Simulation summary

[r²SCAN on r²SCAN+rVV10 geometries] bare hexagonal La2O3(0001), surface O atom (bonded to 3 La, and to Si of the adsorbate; 0.5 Å above the adsorbate-free surface's top heavy atom) beside reacted Si2H6 (split into SiH3 (on O) and SiH3 (on La)), coverage 0.83 per nm² (remark: other products may be lower; a little less sure, as it converged slowly): O Bader charge (core-hole state, incl. hole charge) = -0.92 e
[r²SCAN] baddeleyite (ZrO2), complex formed by interstitial oxygen and titanium on the zirconium site (O_i–Ti_Zr), charge +2: Bader effective charge of an individual O atom at a distance of 2.8 Å from the defect center = -1.28 e, Bader effective charge of an individual O atom at a distance of 2.9 Å from the defect center = -1.27 e, Bader effective charge of an individual O atom at a distance of 3.1 Å from the defect center = -1.28 e, Bader effective charge of an individual Zr atom at a distance of 3.2 Å from the defect center = 2.66 e, Bader effective charge of an individual O atom at a distance of 3.2 Å from the defect center = -1.27 e, Bader effective charge of an individual Zr atom at a distance of 3.3 Å from the defect center = 2.66 e